Simulation summary

With r²SCAN, we obtain for CrNb$_{4}$S$_{8}$ (P6$_{3}$/mmc) a volume scaling exponent of the magnetic moment of 1.34 and a bulk modulus of 79.8 GPa.
With r²SCAN, we obtain for Ag2AuF6 (C2/c) a volume scaling exponent of the magnetic moment of 0.03.
With r²SCAN, we obtain for MnPd6Ga2 (C2/m) a volume scaling exponent of the magnetic moment of 0.26 and a bulk modulus of 163 GPa.
Calculations on Zr$_{4}$Co$_{2}$Zn$_{5}$ (P2/m) with r²SCAN yield a volume scaling exponent of the magnetic moment of 2.47 and a bulk modulus of 104 GPa.
Calculations on MnCoIrSi (F-43m) with r²SCAN yield a volume scaling exponent of the magnetic moment of 0.29 and a bulk modulus of 240 GPa.
Calculations on Ga5 Mn2 Y1 (#139) with r²SCAN yield a volume scaling exponent of the magnetic moment of 0.67 and a bulk modulus of 82.6 GPa.
With r²SCAN, we obtain for La$_{6}$Zn$_{2}$N (P2$_{1}$/c) a volume scaling exponent of the magnetic moment of 7.60 and a bulk modulus of 32.4 GPa.
With r²SCAN, we obtain for FeGe2 (P4/mmm) a volume scaling exponent of the magnetic moment of 1.72 and a bulk modulus of 88.1 GPa.
Calculations on Ca$_{2}$MnPt$_{3}$ (R-3m) with r²SCAN yield a volume scaling exponent of the magnetic moment of 0.45 and a bulk modulus of 117 GPa.
Calculations on TiNbIn2 (P4/mmm) with r²SCAN yield a volume scaling exponent of the magnetic moment of 12.1 and a bulk modulus of 110 GPa.
Calculations on Fe1 In1 Mn2 N1 (#123) with r²SCAN yield a volume scaling exponent of the magnetic moment of 0.82 and a bulk modulus of 120 GPa.
With r²SCAN, we obtain for Zr$_{4}$Fe$_{2}$N (Fd-3m) a volume scaling exponent of the magnetic moment of 1.53 and a bulk modulus of 135 GPa.
With r²SCAN, we obtain for TiTaNbW (Cmm2) a volume scaling exponent of the magnetic moment of 4.52 and a bulk modulus of 182 GPa.
Calculations on LaMn$_{2}$AsN$_{2}$ (P2$_{1}$/m) with r²SCAN yield a volume scaling exponent of the magnetic moment of 0.48 and a bulk modulus of 81.7 GPa.
Calculations on CeOsSi (P4/nmm) with r²SCAN yield a volume scaling exponent of the magnetic moment of 1.61 and a bulk modulus of 78.3 GPa.
With r²SCAN, we obtain for La$_{6}$CuIn$_{2}$ (P-62m) a volume scaling exponent of the magnetic moment of 3.72 and a bulk modulus of 34.7 GPa.